Relaxed structures from a DFT study of ZnEt2 adsorbed on fluorinated α-Al2O3(1-102), with 8.2 terminal F and 8.2 bridging F per nm²

They can include metastable forms and reference structures, such as a clean host or a free molecule. Learned potentials proposed many of the starting structures, and made any amorphous part.

A slab (Al60C4F40H10O70Zn), relaxed in r2SCAN+rVV10 with the first 60 atoms held:
185
Lattice="10.7983 0 0 0.6738 11.2722 0 0 0 36" pbc="T T F"
F 8.85 0.266 5
F 0.411 1.904 5.001
F 4.666 2.52 5.001
F 7.024 4.159 5.001
F 0.482 4.775 5.001
F 2.84 6.413 5.001
F 7.095 7.029 5
F 9.453 8.667 5.001
F 2.911 9.284 5.001
F 5.269 10.922 5.001
F 1.98 0.335 6.452
F 6.678 0.714 6.452
F 8.594 2.59 6.452
F 2.493 2.968 6.452
F 4.409 4.844 6.452
F 9.107 5.222 6.452
F 11.023 7.099 6.452
F 4.922 7.477 6.452
F 6.838 9.353 6.452
F 0.738 9.731 6.452
Al 8.525 0.551 6.565
Al 0.829 1.789 6.566
Al 4.34 2.805 6.566
Al 7.442 4.043 6.566
Al 10.954 5.06 6.566
Al 3.258 6.297 6.566
Al 6.769 7.314 6.565
Al 9.871 8.552 6.565
Al 2.585 9.569 6.565
Al 5.686 10.806 6.566
O 10.213 0.896 7.395
O 4.372 1.134 7.395
O 6.029 3.15 7.395
O 10.986 3.389 7.395
O 1.844 5.405 7.395
O 6.801 5.643 7.395
O 8.458 7.659 7.395
O 2.617 7.898 7.395
O 4.273 9.914 7.395
O 9.231 10.152 7.395
Al 2.865 0.33 8.176
Al 6.187 1.45 8.176
Al 9.479 2.585 8.176
Al 2.002 3.704 8.176
Al 5.295 4.839 8.176
Al 8.616 5.959 8.176
Al 1.11 7.094 8.176
Al 4.431 8.213 8.176
Al 7.724 9.348 8.176
Al 11.045 10.468 8.176
O 8.004 1.367 8.489
O 1.796 1.802 8.488
O 3.819 3.622 8.489
O 8.411 4.057 8.489
O 10.433 5.876 8.489
O 4.226 6.311 8.489
O 6.248 8.13 8.489
O 10.84 8.565 8.489
O 2.063 10.385 8.489
O 6.655 10.82 8.489
O 5.492 1.727 9.851
O 10.092 2.158 9.851
O 1.308 3.981 9.851
O 5.908 4.412 9.851
O 7.921 6.235 9.851
O 1.723 6.666 9.851
O 3.737 8.49 9.851
O 8.337 8.92 9.851
O 10.351 10.745 9.851
O 4.152 11.175 9.851
Al 8.59 0.929 10.191
Al 1.108 2.051 10.191
Al 4.405 3.184 10.192
Al 7.722 4.306 10.192
Al 11.019 5.438 10.192
Al 3.538 6.56 10.192
Al 6.834 7.692 10.192
Al 10.152 8.814 10.192
Al 2.65 9.947 10.192
Al 5.967 11.069 10.192
O 7.099 0.093 10.911
O 1.231 0.347 10.912
O 2.914 2.348 10.913
O 7.845 2.602 10.914
O 9.528 4.602 10.913
O 3.659 4.855 10.913
O 5.343 6.856 10.912
O 10.273 7.109 10.912
O 1.159 9.111 10.911
O 6.089 9.364 10.911
Al 3.038 0.642 11.633
Al 6.353 1.765 11.633
Al 9.651 2.897 11.634
Al 2.168 4.02 11.634
Al 5.466 5.152 11.633
Al 8.782 6.274 11.633
Al 1.282 7.406 11.634
Al 4.598 8.529 11.633
Al 7.896 9.661 11.633
Al 11.212 10.783 11.633
O 4.852 0.537 11.975
O 9.451 0.968 11.975
O 0.667 2.791 11.976
O 5.267 3.222 11.976
O 7.28 5.045 11.976
O 1.081 5.477 11.976
O 3.096 7.301 11.976
O 7.695 7.731 11.975
O 9.71 9.555 11.976
O 3.511 9.985 11.975
O 2.351 0.894 13.334
O 6.942 1.328 13.332
O 8.964 3.15 13.341
O 2.756 3.583 13.338
O 4.776 5.4 13.334
O 9.368 5.837 13.334
O 0.592 7.656 13.334
O 5.186 8.091 13.334
O 7.207 9.911 13.331
O 1.002 10.345 13.334
Al 5.467 0.108 13.65
Al 8.754 1.239 13.649
Al 1.281 2.359 13.649
Al 0.384 5.757 13.65
Al 4.575 3.5 13.652
Al 7.891 4.623 13.652
Al 3.711 6.873 13.651
Al 7.001 8.01 13.65
Al 10.324 9.127 13.651
Al 2.817 10.262 13.65
O 10.572 1.557 14.426
O 4.732 1.801 14.434
O 6.387 3.816 14.439
O 0.545 4.053 14.427
O 2.2 6.072 14.431
O 7.159 6.307 14.433
O 8.816 8.326 14.431
O 2.975 8.562 14.435
O 4.631 10.576 14.427
O 9.59 10.815 14.435
Al 9.925 3.161 15.238
Al 2.235 4.396 15.245
Al 3.321 0.905 15.261
Al 6.416 2.144 15.27
Al 5.749 5.417 15.269
Al 8.844 6.658 15.267
Al 1.565 7.669 15.267
Al 4.663 8.912 15.263
Al 8.178 9.921 15.268
Al 11.277 11.164 15.266
F 6.353 0.105 15.37
F 8.267 1.982 15.371
F 2.172 2.359 15.379
F 4.076 4.238 15.376
F 8.785 4.619 15.38
F 10.687 6.493 15.376
F 4.596 6.866 15.371
F 6.511 8.75 15.372
F 11.212 9.123 15.374
F 2.327 11.003 15.373
F 10.282 0.173 16.832
F 3.779 0.746 16.809
F 6.109 2.427 16.837
F 10.365 3.008 16.799
F 1.882 4.708 16.804
F 6.149 5.299 16.837
F 8.473 6.987 16.812
F 1.973 7.548 16.833
F 4.336 9.175 16.83
F 8.595 9.825 16.833
H 3.707 3.484 18.229
H 10.372 5.878 18.241
H 1.825 1.744 18.307
H 8.496 4.123 18.277
H 4.19 2.052 19.122
C 3.483 2.887 19.119
Zn 0.707 3.832 19.113
C 8.727 4.772 19.128
C 10.186 5.246 19.12
H 8.019 5.605 19.09
C 2.024 2.417 19.152
H 1.861 1.799 20.042
H 3.722 3.519 19.978
H 8.498 4.192 20.025
H 10.36 5.905 19.977

A slab (Al60C4F40H10O70Zn), relaxed in r2SCAN+rVV10 with the first 60 atoms held:
185
Lattice="10.7983 0 0 0.6738 11.2722 0 0 0 36" pbc="T T F"
F 8.85 0.266 5
F 0.411 1.904 5.001
F 4.666 2.52 5.001
F 7.024 4.159 5.001
F 0.482 4.775 5.001
F 2.84 6.413 5.001
F 7.095 7.029 5
F 9.453 8.667 5.001
F 2.911 9.284 5.001
F 5.269 10.922 5.001
F 1.98 0.335 6.452
F 6.678 0.714 6.452
F 8.594 2.59 6.452
F 2.493 2.968 6.452
F 4.409 4.844 6.452
F 9.107 5.222 6.452
F 11.023 7.099 6.452
F 4.922 7.477 6.452
F 6.838 9.353 6.452
F 0.738 9.731 6.452
Al 8.525 0.551 6.565
Al 0.829 1.789 6.566
Al 4.34 2.805 6.566
Al 7.442 4.043 6.566
Al 10.954 5.06 6.566
Al 3.258 6.297 6.566
Al 6.769 7.314 6.565
Al 9.871 8.552 6.565
Al 2.585 9.569 6.565
Al 5.686 10.806 6.566
O 10.213 0.896 7.395
O 4.372 1.134 7.395
O 6.029 3.15 7.395
O 10.986 3.389 7.395
O 1.844 5.405 7.395
O 6.801 5.643 7.395
O 8.458 7.659 7.395
O 2.617 7.898 7.395
O 4.273 9.914 7.395
O 9.231 10.152 7.395
Al 2.865 0.33 8.176
Al 6.187 1.45 8.176
Al 9.479 2.585 8.176
Al 2.002 3.704 8.176
Al 5.295 4.839 8.176
Al 8.616 5.959 8.176
Al 1.11 7.094 8.176
Al 4.431 8.213 8.176
Al 7.724 9.348 8.176
Al 11.045 10.468 8.176
O 8.004 1.367 8.489
O 1.796 1.802 8.488
O 3.819 3.622 8.489
O 8.411 4.057 8.489
O 10.433 5.876 8.489
O 4.226 6.311 8.489
O 6.248 8.13 8.489
O 10.84 8.565 8.489
O 2.063 10.385 8.489
O 6.655 10.82 8.489
O 5.493 1.727 9.851
O 10.092 2.158 9.851
O 1.308 3.981 9.851
O 5.908 4.412 9.851
O 7.922 6.236 9.851
O 1.723 6.666 9.851
O 3.737 8.49 9.85
O 8.337 8.92 9.851
O 10.351 10.744 9.851
O 4.153 11.175 9.85
Al 8.591 0.929 10.192
Al 1.109 2.051 10.191
Al 4.406 3.184 10.192
Al 7.723 4.306 10.192
Al 11.019 5.439 10.192
Al 3.538 6.56 10.192
Al 6.835 7.693 10.192
Al 10.152 8.815 10.192
Al 2.65 9.947 10.192
Al 5.967 11.069 10.192
O 7.1 0.093 10.912
O 1.23 0.346 10.911
O 2.914 2.348 10.91
O 7.845 2.601 10.913
O 9.528 4.603 10.914
O 3.66 4.856 10.913
O 5.344 6.856 10.911
O 10.274 7.11 10.913
O 1.159 9.111 10.913
O 6.09 9.365 10.914
Al 3.037 0.643 11.632
Al 6.354 1.766 11.633
Al 9.652 2.898 11.634
Al 2.168 4.02 11.633
Al 5.466 5.152 11.635
Al 8.783 6.275 11.635
Al 1.282 7.406 11.633
Al 4.598 8.529 11.632
Al 7.897 9.661 11.634
Al 11.212 10.783 11.635
O 4.852 0.538 11.975
O 9.452 0.968 11.977
O 0.667 2.792 11.976
O 5.266 3.223 11.975
O 7.281 5.047 11.977
O 1.082 5.476 11.975
O 3.096 7.299 11.974
O 7.696 7.732 11.977
O 9.71 9.555 11.978
O 3.511 9.986 11.973
O 2.347 0.893 13.33
O 6.942 1.327 13.333
O 8.964 3.149 13.335
O 2.757 3.582 13.332
O 4.779 5.405 13.339
O 9.371 5.839 13.339
O 0.593 7.655 13.334
O 5.186 8.09 13.331
O 7.21 9.911 13.34
O 1.002 10.345 13.337
Al 3.71 6.877 13.65
Al 2.819 10.265 13.649
Al 5.463 0.112 13.65
Al 8.757 1.246 13.651
Al 1.284 2.362 13.651
Al 4.57 3.497 13.65
Al 7.894 4.616 13.65
Al 0.391 5.755 13.651
Al 6.996 8.006 13.65
Al 10.328 9.126 13.652
O 10.572 1.562 14.436
O 4.731 1.799 14.435
O 6.386 3.812 14.426
O 0.546 4.056 14.436
O 2.203 6.068 14.43
O 7.159 6.308 14.433
O 8.816 8.325 14.435
O 2.978 8.562 14.424
O 4.632 10.582 14.429
O 9.592 10.816 14.434
Al 8.171 9.927 15.244
Al 3.321 0.903 15.271
Al 6.417 2.148 15.264
Al 9.935 3.162 15.264
Al 2.233 4.401 15.265
Al 5.745 5.415 15.255
Al 8.849 6.652 15.256
Al 1.571 7.668 15.266
Al 4.655 8.913 15.273
Al 11.279 11.165 15.264
F 6.35 0.105 15.372
F 8.266 1.984 15.371
F 2.167 2.358 15.369
F 4.079 4.237 15.372
F 8.783 4.618 15.375
F 10.697 6.5 15.383
F 4.604 6.877 15.382
F 6.502 8.749 15.377
F 11.219 9.117 15.378
F 2.327 11.006 15.373
F 10.273 0.166 16.83
F 3.738 0.819 16.837
F 6.104 2.408 16.835
F 10.339 3.045 16.832
F 1.907 4.673 16.831
F 6.182 5.234 16.808
F 8.494 6.944 16.818
F 2.071 7.529 16.802
F 4.286 9.282 16.808
F 8.588 9.814 16.815
H 6.081 7.506 17.853
H 10.91 8.564 18.123
H 10.436 6.058 18.406
C 5.897 7.688 18.916
H 6.512 9.766 18.944
H 4.829 7.894 19.03
H 1.212 6.492 19.057
C 10.562 8.145 19.077
C 10.936 6.66 19.172
Zn 8.671 8.513 19.23
H 6.108 6.741 19.416
C 6.775 8.827 19.446
H 11.106 8.71 19.842
H 10.642 6.235 20.134
H 6.557 8.994 20.506

A slab (Al60C4F40H10O70Zn), relaxed in r2SCAN+rVV10 with the first 60 atoms held:
185
Lattice="10.7983 0 0 0.6738 11.2722 0 0 0 36" pbc="T T F"
F 8.85 0.266 5
F 0.411 1.904 5.001
F 4.666 2.52 5.001
F 7.024 4.159 5.001
F 0.482 4.775 5.001
F 2.84 6.413 5.001
F 7.095 7.029 5
F 9.453 8.667 5.001
F 2.911 9.284 5.001
F 5.269 10.922 5.001
F 1.98 0.335 6.452
F 6.678 0.714 6.452
F 8.594 2.59 6.452
F 2.493 2.968 6.452
F 4.409 4.844 6.452
F 9.107 5.222 6.452
F 11.023 7.099 6.452
F 4.922 7.477 6.452
F 6.838 9.353 6.452
F 0.738 9.731 6.452
Al 8.525 0.551 6.565
Al 0.829 1.789 6.566
Al 4.34 2.805 6.566
Al 7.442 4.043 6.566
Al 10.954 5.06 6.566
Al 3.258 6.297 6.566
Al 6.769 7.314 6.565
Al 9.871 8.552 6.565
Al 2.585 9.569 6.565
Al 5.686 10.806 6.566
O 10.213 0.896 7.395
O 4.372 1.134 7.395
O 6.029 3.15 7.395
O 10.986 3.389 7.395
O 1.844 5.405 7.395
O 6.801 5.643 7.395
O 8.458 7.659 7.395
O 2.617 7.898 7.395
O 4.273 9.914 7.395
O 9.231 10.152 7.395
Al 2.865 0.33 8.176
Al 6.187 1.45 8.176
Al 9.479 2.585 8.176
Al 2.002 3.704 8.176
Al 5.295 4.839 8.176
Al 8.616 5.959 8.176
Al 1.11 7.094 8.176
Al 4.431 8.213 8.176
Al 7.724 9.348 8.176
Al 11.045 10.468 8.176
O 8.004 1.367 8.489
O 1.796 1.802 8.488
O 3.819 3.622 8.489
O 8.411 4.057 8.489
O 10.433 5.876 8.489
O 4.226 6.311 8.489
O 6.248 8.13 8.489
O 10.84 8.565 8.489
O 2.063 10.385 8.489
O 6.655 10.82 8.489
O 3.737 8.49 9.85
O 4.152 11.175 9.85
O 5.493 1.727 9.85
O 10.092 2.157 9.851
O 1.308 3.981 9.851
O 5.908 4.411 9.851
O 7.921 6.235 9.851
O 1.723 6.666 9.851
O 8.337 8.92 9.85
O 10.351 10.744 9.851
Al 8.591 0.929 10.191
Al 1.108 2.051 10.191
Al 4.405 3.184 10.191
Al 7.723 4.306 10.192
Al 11.019 5.438 10.191
Al 3.538 6.56 10.191
Al 6.834 7.692 10.191
Al 10.152 8.815 10.191
Al 2.65 9.947 10.191
Al 5.967 11.068 10.191
O 7.099 0.093 10.909
O 1.23 0.346 10.911
O 2.914 2.348 10.912
O 7.846 2.602 10.914
O 9.528 4.601 10.912
O 3.659 4.855 10.912
O 5.343 6.856 10.911
O 10.274 7.11 10.911
O 1.159 9.111 10.912
O 6.089 9.364 10.911
Al 3.038 0.642 11.631
Al 6.352 1.765 11.631
Al 9.651 2.897 11.634
Al 2.168 4.02 11.634
Al 5.465 5.152 11.633
Al 8.782 6.275 11.632
Al 1.282 7.406 11.633
Al 4.598 8.528 11.632
Al 7.896 9.661 11.633
Al 11.212 10.783 11.634
O 4.851 0.537 11.974
O 9.451 0.968 11.975
O 0.667 2.791 11.976
O 5.266 3.222 11.975
O 7.279 5.045 11.975
O 1.082 5.477 11.975
O 3.096 7.3 11.975
O 7.696 7.731 11.975
O 9.71 9.555 11.976
O 3.511 9.984 11.973
O 2.349 0.891 13.329
O 6.941 1.327 13.328
O 8.965 3.151 13.342
O 2.757 3.583 13.338
O 4.777 5.4 13.333
O 9.369 5.836 13.331
O 0.592 7.657 13.334
O 5.186 8.09 13.332
O 7.207 9.911 13.332
O 1.003 10.346 13.336
Al 5.466 0.109 13.649
Al 8.75 1.236 13.648
Al 1.285 2.355 13.648
Al 0.384 5.757 13.649
Al 3.711 6.873 13.649
Al 7.001 8.01 13.65
Al 2.82 10.265 13.649
Al 4.575 3.498 13.651
Al 7.89 4.624 13.65
Al 10.324 9.126 13.651
O 10.573 1.557 14.426
O 4.732 1.8 14.434
O 6.386 3.816 14.436
O 0.547 4.052 14.426
O 2.201 6.071 14.429
O 7.158 6.309 14.433
O 8.816 8.325 14.433
O 2.975 8.563 14.434
O 4.631 10.576 14.425
O 9.59 10.814 14.433
Al 9.919 3.163 15.223
Al 2.236 4.397 15.244
Al 3.327 0.901 15.277
Al 6.414 2.144 15.272
Al 5.748 5.416 15.266
Al 8.844 6.656 15.269
Al 1.566 7.67 15.263
Al 4.662 8.911 15.262
Al 8.178 9.922 15.266
Al 11.279 11.164 15.261
F 6.355 0.108 15.369
F 8.262 1.978 15.367
F 2.178 2.353 15.379
F 4.078 4.238 15.376
F 8.779 4.622 15.373
F 10.689 6.49 15.373
F 4.594 6.866 15.369
F 6.509 8.75 15.372
F 11.212 9.122 15.373
F 2.332 11.008 15.378
F 10.274 0.17 16.826
F 3.837 0.726 16.807
F 6.104 2.444 16.837
F 10.329 3.027 16.793
F 1.887 4.701 16.805
F 6.153 5.306 16.834
F 8.498 6.968 16.823
F 1.971 7.545 16.83
F 4.33 9.172 16.829
F 8.591 9.819 16.832
H 1.512 1.639 18.017
H 8.501 4.204 18.287
H 2.867 2.654 18.476
H 10.444 5.88 18.466
C 1.922 2.235 18.845
Zn 0.68 3.7 19.086
C 8.743 4.75 19.204
H 8.073 5.614 19.24
C 10.221 5.159 19.265
H 2.905 0.51 19.769
C 2.205 1.31 20.031
H 8.473 4.093 20.033
H 10.412 5.704 20.195
H 1.292 0.835 20.397
H 2.639 1.857 20.87

A slab (Al60C4F40H10O70Zn), relaxed in r2SCAN+rVV10 with the first 60 atoms held:
185
Lattice="10.7983 0 0 0.6738 11.2722 0 0 0 36" pbc="T T F"
F 8.85 0.266 5
F 0.411 1.904 5.001
F 4.666 2.52 5.001
F 7.024 4.159 5.001
F 0.482 4.775 5.001
F 2.84 6.413 5.001
F 7.095 7.029 5
F 9.453 8.667 5.001
F 2.911 9.284 5.001
F 5.269 10.922 5.001
F 1.98 0.335 6.452
F 6.678 0.714 6.452
F 8.594 2.59 6.452
F 2.493 2.968 6.452
F 4.409 4.844 6.452
F 9.107 5.222 6.452
F 11.023 7.099 6.452
F 4.922 7.477 6.452
F 6.838 9.353 6.452
F 0.738 9.731 6.452
Al 8.525 0.551 6.565
Al 0.829 1.789 6.566
Al 4.34 2.805 6.566
Al 7.442 4.043 6.566
Al 10.954 5.06 6.566
Al 3.258 6.297 6.566
Al 6.769 7.314 6.565
Al 9.871 8.552 6.565
Al 2.585 9.569 6.565
Al 5.686 10.806 6.566
O 10.213 0.896 7.395
O 4.372 1.134 7.395
O 6.029 3.15 7.395
O 10.986 3.389 7.395
O 1.844 5.405 7.395
O 6.801 5.643 7.395
O 8.458 7.659 7.395
O 2.617 7.898 7.395
O 4.273 9.914 7.395
O 9.231 10.152 7.395
Al 2.865 0.33 8.176
Al 6.187 1.45 8.176
Al 9.479 2.585 8.176
Al 2.002 3.704 8.176
Al 5.295 4.839 8.176
Al 8.616 5.959 8.176
Al 1.11 7.094 8.176
Al 4.431 8.213 8.176
Al 7.724 9.348 8.176
Al 11.045 10.468 8.176
O 8.004 1.367 8.489
O 1.796 1.802 8.488
O 3.819 3.622 8.489
O 8.411 4.057 8.489
O 10.433 5.876 8.489
O 4.226 6.311 8.489
O 6.248 8.13 8.489
O 10.84 8.565 8.489
O 2.063 10.385 8.489
O 6.655 10.82 8.489
O 5.493 1.727 9.851
O 10.093 2.158 9.85
O 1.308 3.982 9.851
O 5.908 4.412 9.851
O 7.921 6.236 9.851
O 1.723 6.666 9.851
O 3.737 8.489 9.851
O 8.337 8.921 9.85
O 10.351 10.745 9.85
O 4.152 11.175 9.85
Al 8.59 0.929 10.191
Al 1.109 2.051 10.191
Al 4.405 3.184 10.191
Al 7.722 4.306 10.191
Al 11.019 5.439 10.192
Al 3.538 6.56 10.192
Al 6.834 7.693 10.191
Al 10.152 8.815 10.191
Al 2.65 9.947 10.191
Al 5.967 11.069 10.192
O 7.099 0.093 10.911
O 1.231 0.346 10.911
O 2.914 2.348 10.91
O 7.844 2.601 10.912
O 9.528 4.603 10.912
O 3.66 4.856 10.914
O 5.343 6.856 10.913
O 10.273 7.11 10.912
O 1.159 9.11 10.911
O 6.089 9.364 10.912
Al 3.037 0.643 11.632
Al 6.354 1.765 11.633
Al 9.652 2.898 11.633
Al 2.168 4.02 11.633
Al 5.466 5.152 11.634
Al 8.782 6.275 11.633
Al 1.281 7.406 11.634
Al 4.598 8.529 11.634
Al 7.896 9.661 11.633
Al 11.212 10.783 11.633
O 4.852 0.538 11.976
O 9.451 0.968 11.973
O 0.667 2.792 11.975
O 5.266 3.222 11.975
O 7.28 5.046 11.975
O 1.082 5.477 11.977
O 3.095 7.3 11.976
O 7.695 7.731 11.975
O 9.71 9.555 11.974
O 3.511 9.985 11.975
O 2.349 0.893 13.331
O 6.942 1.328 13.334
O 8.964 3.149 13.334
O 2.756 3.582 13.331
O 4.778 5.404 13.34
O 9.369 5.837 13.336
O 0.592 7.655 13.335
O 5.185 8.092 13.336
O 7.207 9.912 13.334
O 1.002 10.344 13.331
Al 8.758 1.246 13.649
Al 1.283 2.362 13.649
Al 4.568 3.493 13.649
Al 7.895 4.615 13.648
Al 6.999 8.011 13.649
Al 10.326 9.127 13.649
Al 2.816 10.264 13.65
Al 5.466 0.11 13.651
Al 0.387 5.755 13.652
Al 3.705 6.877 13.652
O 10.571 1.56 14.427
O 4.732 1.797 14.436
O 6.387 3.812 14.426
O 0.547 4.057 14.435
O 2.199 6.071 14.439
O 7.157 6.307 14.427
O 8.815 8.325 14.426
O 2.974 8.561 14.432
O 4.632 10.58 14.432
O 9.591 10.819 14.428
Al 5.739 5.415 15.238
Al 3.32 0.903 15.268
Al 6.419 2.147 15.265
Al 9.935 3.16 15.262
Al 2.23 4.399 15.269
Al 8.843 6.654 15.254
Al 1.565 7.673 15.269
Al 4.662 8.912 15.265
Al 8.18 9.925 15.257
Al 11.275 11.166 15.263
F 6.355 0.103 15.375
F 8.268 1.987 15.373
F 2.168 2.359 15.37
F 4.079 4.234 15.369
F 8.785 4.618 15.38
F 10.682 6.495 15.381
F 4.598 6.871 15.378
F 6.508 8.751 15.378
F 11.211 9.123 15.371
F 2.326 11.003 15.37
F 10.286 0.17 16.83
F 3.736 0.797 16.833
F 6.097 2.425 16.831
F 10.389 3.011 16.812
F 1.923 4.68 16.837
F 6.162 5.263 16.802
F 8.455 6.984 16.801
F 1.967 7.549 16.836
F 4.296 9.215 16.816
F 8.636 9.814 16.811
H 10.269 5.88 18.238
H 8.437 4.085 18.269
H 6.902 9.114 18.401
H 5.144 7.249 18.481
H 10.803 4.426 19.067
C 8.63 4.729 19.139
C 10.075 5.24 19.105
Zn 7.25 6.086 19.181
C 5.851 7.417 19.303
C 6.319 8.877 19.294
H 5.481 9.579 19.332
H 8.499 4.07 20.004
H 10.307 5.845 19.985
H 6.966 9.098 20.147
H 5.272 7.224 20.212

A slab (Al60C4F40H10O70Zn), relaxed in r2SCAN+rVV10 with the first 60 atoms held:
185
Lattice="10.7983 0 0 0.6738 11.2722 0 0 0 36" pbc="T T F"
F 8.85 0.266 5
F 0.411 1.904 5.001
F 4.666 2.52 5.001
F 7.024 4.159 5.001
F 0.482 4.775 5.001
F 2.84 6.413 5.001
F 7.095 7.029 5
F 9.453 8.667 5.001
F 2.911 9.284 5.001
F 5.269 10.922 5.001
F 1.98 0.335 6.452
F 6.678 0.714 6.452
F 8.594 2.59 6.452
F 2.493 2.968 6.452
F 4.409 4.844 6.452
F 9.107 5.222 6.452
F 11.023 7.099 6.452
F 4.922 7.477 6.452
F 6.838 9.353 6.452
F 0.738 9.731 6.452
Al 8.525 0.551 6.565
Al 0.829 1.789 6.566
Al 4.34 2.805 6.566
Al 7.442 4.043 6.566
Al 10.954 5.06 6.566
Al 3.258 6.297 6.566
Al 6.769 7.314 6.565
Al 9.871 8.552 6.565
Al 2.585 9.569 6.565
Al 5.686 10.806 6.566
O 10.213 0.896 7.395
O 4.372 1.134 7.395
O 6.029 3.15 7.395
O 10.986 3.389 7.395
O 1.844 5.405 7.395
O 6.801 5.643 7.395
O 8.458 7.659 7.395
O 2.617 7.898 7.395
O 4.273 9.914 7.395
O 9.231 10.152 7.395
Al 2.865 0.33 8.176
Al 6.187 1.45 8.176
Al 9.479 2.585 8.176
Al 2.002 3.704 8.176
Al 5.295 4.839 8.176
Al 8.616 5.959 8.176
Al 1.11 7.094 8.176
Al 4.431 8.213 8.176
Al 7.724 9.348 8.176
Al 11.045 10.468 8.176
O 8.004 1.367 8.489
O 1.796 1.802 8.488
O 3.819 3.622 8.489
O 8.411 4.057 8.489
O 10.433 5.876 8.489
O 4.226 6.311 8.489
O 6.248 8.13 8.489
O 10.84 8.565 8.489
O 2.063 10.385 8.489
O 6.655 10.82 8.489
O 10.092 2.158 9.847
O 7.915 6.232 9.849
O 8.343 8.925 9.849
O 5.492 1.731 9.853
O 1.308 3.98 9.854
O 5.899 4.412 9.852
O 1.731 6.658 9.851
O 3.74 8.487 9.855
O 10.35 10.745 9.85
O 4.153 11.178 9.85
Al 8.591 0.928 10.188
Al 1.11 2.046 10.188
Al 4.404 3.193 10.194
Al 7.709 4.315 10.19
Al 11.017 5.437 10.193
Al 3.544 6.564 10.199
Al 6.836 7.694 10.192
Al 10.158 8.805 10.192
Al 2.653 9.944 10.192
Al 5.967 11.064 10.192
O 7.101 0.099 10.916
O 1.23 0.347 10.919
O 2.914 2.35 10.925
O 7.841 2.608 10.913
O 9.524 4.599 10.911
O 3.659 4.858 10.926
O 5.345 6.856 10.912
O 10.269 7.09 10.867
O 1.164 9.109 10.899
O 6.098 9.367 10.915
Al 3.032 0.634 11.64
Al 6.346 1.776 11.62
Al 9.646 2.901 11.617
Al 2.159 4.027 11.633
Al 8.799 6.274 11.63
Al 1.286 7.392 11.614
Al 7.922 9.662 11.626
Al 11.203 10.769 11.631
Al 5.446 5.172 11.662
Al 4.605 8.522 11.651
O 4.85 0.546 11.976
O 9.449 0.972 11.967
O 0.661 2.779 11.963
O 5.26 3.233 11.983
O 7.265 5.05 11.978
O 1.099 5.466 12.009
O 3.096 7.299 11.998
O 7.716 7.735 11.964
O 9.729 9.548 11.99
O 3.519 9.995 11.975
O 0.554 7.611 13.223
O 6.925 1.353 13.334
O 8.965 3.141 13.337
O 9.358 5.825 13.327
O 5.243 8.111 13.305
O 7.235 9.933 13.338
O 1.012 10.36 13.327
O 2.357 0.896 13.362
O 2.752 3.574 13.352
O 4.741 5.42 13.389
Al 5.468 0.129 13.638
Al 8.738 1.248 13.625
Al 1.237 2.323 13.615
Al 7.899 4.626 13.635
Al 7.009 7.997 13.62
Al 4.584 3.51 13.653
Al 0.413 5.86 13.718
Al 3.595 6.967 13.748
Al 10.419 9.033 13.675
Al 2.819 10.193 13.662
O 10.566 1.539 14.44
O 4.73 1.821 14.446
O 6.376 3.825 14.426
O 0.536 4.027 14.397
O 7.168 6.317 14.425
O 8.826 8.325 14.427
O 3.088 8.604 14.43
O 4.677 10.62 14.45
O 9.55 10.875 14.41
O 2.227 6.044 14.665
Al 2.241 4.272 15.11
Al 8.161 9.935 15.117
Al 3.307 0.903 15.221
Al 6.418 2.165 15.246
Al 9.907 3.164 15.197
Al 5.736 5.452 15.211
Al 8.836 6.647 15.237
Al 4.682 8.94 15.243
Al 11.275 11.082 15.154
F 4.717 6.95 15.343
F 6.372 0.113 15.381
F 8.263 2 15.374
F 2.144 2.39 15.404
F 4.039 4.188 15.426
F 8.736 4.584 15.376
F 10.587 6.346 15.385
F 6.561 8.801 15.385
F 11.121 9.268 15.356
F 2.316 11.027 15.394
F 1.692 4.758 16.71
Al 1.969 6.559 16.678
F 10.226 0.106 16.797
F 3.657 0.851 16.819
F 6.148 2.357 16.845
F 10.33 3.028 16.781
F 6.183 5.252 16.77
F 8.508 7.001 16.811
F 4.383 9.216 16.834
F 8.63 9.873 16.763
F 3.485 6.447 17.314
H 10.658 7.925 17.33
C 0.849 7.734 17.749
H 1.399 8.682 17.831
Zn 9.94 10.255 18.211
H 10.963 6.126 19.065
C 0.724 7.062 19.131
H 1.703 6.839 19.558
H 10.994 7.7 19.842
H 9.954 1.29 20.092
C 10.165 10.425 20.113
H 11.181 10.089 20.336
H 8.255 0.936 20.382
C 9.271 0.593 20.58
H 9.478 9.735 20.605
H 9.438 0.673 21.658
